DFT results

- orthorhombic HgInLaTe3 in Cmcm: BEEF-vdW bulk modulus K 18 GPa
- hcp Ar in P63/mmc: HSE06+D3 bulk modulus K 3 GPa [lab value: Ar (fcc, Fm-3m): bulk modulus = 2.7 GPa (low temperature)]